Calculated properties

With r²SCAN on PBEsol geometries, we obtain for randomly distributed substitutional Si on Al sites in cubic Al (Fm-3m) (N_defects/N_sites = 12.0/100) a N(EF) of 0.38 states/(eV atom).
Calculations on randomly distributed substitutional Al on Ir sites in cubic IrAl (Pm-3m) (concentration 12% on the iridium sublattice, 6.1 per 100 sites overall) with GGA-PBEsol yield a N(EF) of 0.30 states/(eV atom).
With RPBE on rescaled r²SCAN geometries, we obtain for a free-standing [110] nanowire (d = 1.16 nm) of cubic RhSi (P2_13) (wire stoichiometry Rh27Si27, 54 atoms in the 1D unit cell) a N(EF) of 0.545 states/(eV atom).
Calculations on randomly distributed substitutional Si on Ti sites in orthorhombic TiSi2 (Cmcm) (concentration 18% on the titanium sublattice, 6.1 per 100 sites overall) with GGA-PBEsol (remark: many defects may have changed form on relaxing) yield a N(EF) of 0.31 states/(eV atom).
Calculations on an unsupported 0.42-nm-thick nanosheet with (0001) faces, made of hexagonal VSi2 (P6_222) (number of atomic layers N = 2) with PBEsol on rescaled r²SCAN geometries yield a N(EF) of 0.425 states/(eV atom).
With GGA-PBEsol, we obtain for YSi (amorphous) (generated by melt quenching) (remark: a learned potential made the glass) a DOS at the Fermi level of 0.61 states/(eV atom) and an energy above the Cmcm crystal of 0.283 eV/atom.
With LDA on PBEsol geometries, we obtain for antisite disorder in Mo3Al (Pm-3n) (long-range order parameter 0.75, where 1 is ordered and 0 random) a N(EF) of 0.57 states/(eV atom) and a ΔE per atom with respect to the ideal crystal of 0.112 eV atom⁻¹.
With r²SCAN, we obtain for an unsupported 1.71-nm-thick nanosheet with (0001) faces, made of hexagonal Ru (P6_3/mmc) (number of atomic layers N = 8) a N(EF) of 0.936 states/(eV atom).
Calculations on an unsupported 0.68-nm-thick nanosheet with (110) faces, made of tetragonal MoSi2 (I4/mmm) (3 atomic planes, ordered array of 5.6 Cl adatoms per nm² on the upper surface) with RPBE on rescaled r²SCAN geometries yield a DOS(EF) normalised by the number of atoms in the conductor of 0.802 states/(eV atom).
Calculations on a free-standing 0.44 nm diameter [100] nanowire of Pt (Fm-3m) (4 atoms per repeat) with RPBE on rescaled PBEsol geometries yield a N(EF) of 1.99 states/(eV atom).
Calculations on randomly located zirconium vacancy defects (V_Zr) in tetragonal Al3Zr (I4/mmm) (Al3Zr-type structure, defects on 12% of Zr positions, 2.9 per 100 lattice sites overall) with r²SCAN on PBEsol geometries yield a N(EF) of 0.26 states/(eV atom).
Calculations on a free-standing 0.24 nm thick (111) film of Ag (Fm-3m) (1 atomic layer) with r²SCAN yield a N(EF) of 0.248 states/(eV atom).
With GGA-PBEsol, we obtain for H atoms randomly occupying interstitial sites in cubic NiAl (Pm-3m) (N_defects/N_sites = 6.1/100) a N(EF) of 0.35 states/(eV atom).
Calculations on an unsupported 2.18-nm-thick nanosheet with (111) faces, made of cubic NiSi2 (Fm-3m) (21 atomic planes, both surfaces ending in Si 0.78 Å above the adjacent Ni plane as cut) with PBEsol on rescaled r²SCAN geometries yield a N(EF) of 0.321 states/(eV atom).
Calculations on an unsupported 1.84-nm-thick nanosheet with (110) faces, made of tetragonal CuAl2 (I4/mcm) (17-atomic-layer slab with two Al-terminated surfaces, each cleaved 1.35 Å above the underlying Al layer, top side carrying an ordered H adlayer of 4.9 × 10¹⁴ atoms/cm²) with PBEsol on rescaled r²SCAN geometries yield a DOS(EF) normalised by the number of atoms in the conductor of 0.368 states/(eV atom).
With r²SCAN, we obtain for a free-standing [100] nanowire (d = 1.5 nm) of orthorhombic NiSi (Pnma) (wire stoichiometry Ni38Si38, 76 atoms in the 1D unit cell) a N(EF) of 0.214 states/(eV atom).
Calculations on randomly distributed substitutional Re on Al sites in orthorhombic Al6Re (Cmcm) (concentration 7% on the aluminum sublattice, 6.1 per 100 sites overall) with r²SCAN on PBEsol geometries (remark: the perfect host distorts too; many defects may have changed form on relaxing) yield a N(EF) of 0.29 states/(eV atom).
With r²SCAN on PBEsol geometries, we obtain for RuAl (amorphous) (generated by melt quenching) (remark: one sample is partly crystalline; a learned potential made the glass) a DOS at the Fermi level of 0.62 states/(eV atom) and an energy above the Pm-3m crystal of 0.360 eV/atom.
Calculations on Ti72Si18N10 (amorphous) (generated by melt quenching) with GGA-PBEsol (remark: a learned potential made the glass) yield a DOS at the Fermi level of 0.97 states/(eV atom).
With PBEsol + non-self-consistent spin-orbit coupling on rescaled r²SCAN geometries, we obtain for a free-standing [100] nanowire (d = 0.79 nm) of cubic Nb (Im-3m) (periodic cell containing 9 atoms) (remark: functionals differ widely on its moments; run without spin, though it may be magnetic) a N(EF) of 2.65 states/(eV atom).
Calculations on an unsupported 0.78-nm-thick nanosheet with (110) faces, made of cubic Mo3Si (Pm-3n) (9 atomic planes, top and bottom surfaces terminated by silicon) with PBEsol + non-self-consistent spin-orbit coupling on rescaled r²SCAN geometries yield a N(EF) of 0.569 states/(eV atom).
Calculations on a free-standing [110] nanowire (d = 0.98 nm) of cubic RhAl (Pm-3m) (wire stoichiometry Al12Rh12, 24 atoms in the 1D unit cell) with r²SCAN yield a N(EF) of 0.354 states/(eV atom).
Calculations on a free-standing 1.1 nm thick (100) film of Mo (Im-3m) (7 atomic layers, with 10.1 H atoms/nm² adsorbed in an ordered layer on the top face) with PBEsol on rescaled r²SCAN geometries yield a DOS(EF) normalised by the number of atoms in the conductor of 0.885 states/(eV atom).
With r²SCAN, we obtain for a free-standing 1.84 nm thick (111) film of CoSi2 (Fm-3m) (18 atomic layers, both faces Si-terminated and cut 0.77 Å above the next Co layer, with 8.2 N atoms/nm² adsorbed in an ordered layer on the top face) (remark: the adsorbed layer is unstable against desorbing as molecules) a DOS(EF) normalised by the number of atoms in the conductor of 0.365 states/(eV atom).
With PBEsol on rescaled r²SCAN geometries, we obtain for a free-standing [110] nanowire (d = 0.95 nm) of cubic Al3Sc (Pm-3m) (wire stoichiometry Al18Sc6, 24 atoms in the 1D unit cell) a N(EF) of 0.479 states/(eV atom).
Calculations on a free-standing [100] nanowire (d = 0.96 nm) of cubic CoAl (Pm-3m) (wire stoichiometry Al9Co9, 18 atoms in the 1D unit cell) with RPBE on rescaled PBEsol geometries yield a N(EF) of 0.535 states/(eV atom).
With r²SCAN, we obtain for a free-standing [110] nanowire (d = 0.76 nm) of cubic Cu (Fm-3m) (periodic cell containing 10 atoms) a N(EF) of 0.317 states/(eV atom).
With PBEsol + non-self-consistent spin-orbit coupling on rescaled r²SCAN geometries, we obtain for a free-standing [100] nanowire (d = 0.47 nm) of cubic RuSi (Pm-3m) (wire stoichiometry Ru2Si2, 4 atoms in the 1D unit cell) a N(EF) of 1.13 states/(eV atom).
With PBEsol + non-self-consistent spin-orbit coupling on rescaled r²SCAN geometries, we obtain for a free-standing [2-1-10] nanowire (d = 0.84 nm) of hexagonal NbSi2 (P6_222) (wire stoichiometry Nb6Si12, 18 atoms in the 1D unit cell) (remark: partly reconstructed from the ideal cut) a N(EF) of 0.387 states/(eV atom).
Calculations on an unsupported 1.72-nm-thick nanosheet with (111) faces, made of cubic ZrN (Fm-3m) (13 atomic planes, top and bottom surfaces terminated by zirconium) with RPBE on rescaled r²SCAN geometries (remark: functionals differ widely on its moments) yield a N(EF) of 0.434 states/(eV atom).
Calculations on a free-standing 0.46 nm diameter [110] nanowire of Co (Fm-3m) (4 atoms per repeat) with r²SCAN on rescaled PBEsol geometries yield a N(EF) of 0.974 states/(eV atom).
Calculations on an unsupported 1.15-nm-thick nanosheet with (111) faces, made of cubic Ta (Im-3m) (number of atomic layers N = 12) with RPBE on rescaled r²SCAN geometries (remark: functionals differ widely on its moments) yield a N(EF) of 1.35 states/(eV atom).